Formula, System, Functional, Remark, NQCC C_Q for ¹⁷O [MHz]
"InGaZnO₄ (amorphous, low density, 5.24 g/cm³)", "O atom (bonded to 2 In and 1 Zn; 2.92 Å from the defect) at interstitial H (charge -1; as a hydroxyl; nearest metals Zn at 2.5 Å, In at 2.7 Å, In at 2.9 Å, Zn at 3.0 Å and In at 3.4 Å)", HSE06 on r²SCAN geometries, "such values missed their lab check; a learned potential made the glass; the structure isn't a minimum in HSE06; it may ionize in a larger cell; metals trap two of the electrons, and in HSE06 such forms are almost never as stable as charge +1", 5.12